crystal, space group, case, method, remark, result
monoclinic LaYCo₄P₄, "C2/m, monoclinic", -, SevenNet-0 (machine-learned potential), -, formation energy per atom -1.02 eV atom⁻¹
cubic Ni₂AlGe, "Fm-3m, cubic", on the lattice of Ni2MnGe, GGA-PBE, without LO-TO splitting, ω_max(Γ) 283 cm-1
tetragonal Ta₂WMo₂, "I4mm, tetragonal", +0.75% biaxial strain in the (001) plane, r²SCAN, -, theoretical E_gap 0.00 eV
trigonal Cu₂GaAlO₄, "P-3m1, trigonal", -, GGA-PBE, -, G_VRH 68.13 GPa; polycrystalline Young's modulus (Hill) 178.8 GPa; elastic constant C11 248.2 GPa; elastic constant C12 77.73 GPa; elastic constant C13 89.45 GPa